First-principles data

Formula, Symmetry, System, Functional, Remark, Result
Pt2AgGa intermetallic, "P4/mmm, No. 123", "gallium-site silicon (Si_{Ga}), 1/8 substitution", r2SCAN meta-GGA, -, lattice constant a 2.889 Å; c-axis length 7.356 Å; average bond length at the dopant site (12 nearest neighbors) 2.672 Å; ΔV_atom/V_atom -0.259 %
In4GaP4As, Imm2, -, DFT-LDA, -, calculated minimum vertical band gap 0.199 eV
Ti5In11, P4mm, "Hg substituting for In (site 1 of 7), 1 in 22", r²SCAN+SOC, -, electronic DOS in a window of about ±0.4 eV centered on the Fermi energy 0.520 states/eV per atom
hafnium cobalt germanide (Hf4Co7Ge6), "Im-3m, No. 229", "hafnium-site scandium (Sc_{Hf}), 1/8 substitution", r2SCAN meta-GGA, -, lattice constant a 7.778 Å; average bond length at the dopant site (12 nearest neighbors) 2.779 Å; ΔV_atom/V_atom -0.053 %
palladium sulfide (Pd4S), "P-421c, No. 114", -, rSCAN, -, electronic DOS in a window of about ±0.4 eV centered on the Fermi energy 0.585 states/eV per atom
hafnium zirconium niobium nitride (HfZrNbN3), "P-6m2, No. 187", "neutral zirconium vacancy (V_{Zr}), supercell of 48 atoms", HSE06 hybrid DFT, -, electronic DOS in a window of about ±0.4 eV centered on the Fermi energy 0.213 states/eV per atom
Au2InGa2 intermetallic, "P63/mmc, No. 194", -, PBEsol+D3(BJ), -, electronic DOS in a window of about ±0.4 eV centered on the Fermi energy 0.328 states/eV per atom
YScPd2, P4/mmm, -, HSE06 hybrid DFT, doubtful: it includes the strain energy of another functional's geometry, formation enthalpy -1.03 eV/atom
tantalum titanium carbide (Ta5Ti2C7), "R-3m, No. 166", -, PET-OMat-S (machine-learned potential), -, formation enthalpy -0.73 eV/atom
CrLiP2O7, "P21, No. 4", "neutral lithium vacancy (V_{Li}), supercell of 44 atoms", HSE06 hybrid DFT, -, calculated largest spacing between adjacent energy levels near the Fermi level 2.961 eV; calculated E_gap (HOMO-LUMO) 0.479 eV; net spin magnetization integrated over the cell 11 Bohr magnetons; largest atomic spin magnetic moment 2.851 Bohr magnetons
niobium carbide (Nb2C), "P-3m1, No. 164", "carbon-site germanium (Ge_{C}), 1/9 substitution", DFT (PBEsol), -, electronic DOS in a window of about ±0.4 eV centered on the Fermi energy 0.551 states/eV per atom
CaCoGa4 intermetallic, "P21/m, No. 11", "cobalt-site iridium (Ir_{Co}), 1/4 substitution", r²SCAN+rVV10, -, electronic DOS in a window of about ±0.4 eV centered on the Fermi energy 0.461 states/eV per atom
strontium titanium platinum oxide (Sr2TiPtO6), "I4/m, No. 87", "(100) facet, slab thickness = 8.2 Å", DFT (PBEsol), -, E_vac − EF 5.40 eV
tantalum tungsten molybdenum selenide (TaWMoSe6), "Cm, No. 8", "freestanding sheet, 1 ML", PET-MAD-S 1.6 (machine-learned potential), doubtful: it includes the strain energy of another functional's geometry, formation enthalpy -0.76 eV/atom
CdNa2GeSe4, "I-4, No. 82", -, r2SCAN meta-GGA, -, lattice constant a 6.725 Å; c-axis length 10.12 Å
Ru4GeSi3, "P4/mmm, No. 123", -, PET-OMat-S (machine-learned potential), without LO-TO splitting, top zone-centre optical mode 466 cm-1